Calculated properties

[MACE-MPA-0 (machine-learned potential)] monoclinic MgSn5Se6 [C2/m]: Voigt–Reuss–Hill shear modulus = 18.41 GPa, Young's modulus (Voigt–Reuss–Hill average) = 48.51 GPa, isotropic Poisson ratio (VRH) = 0.318, speed of sound (longitudinal, polycrystalline) = 3.497 km s⁻¹, shear sound speed (polycrystalline) = 1.808 km s⁻¹, θ_D from elastic constants = 201.3 K